First-principles data

Formula	Case	Theory	Remark	Result
gaseous ZnMe(NMe3)	name: methyl(trimethylamine)zinc	ωB97M-V//ωB97X-D3(BJ)	not checked against measurements	AEA to a weakly bound anionic complex of fragments 0.59 eV
gaseous ZrH3	name: zirconium trihydride	r²SCAN-D4//ωB97X-D3(BJ)	not checked against measurements; a ground state's spin is unsure	adiabatic EA 0.82 eV; VDE (anion) 0.93 eV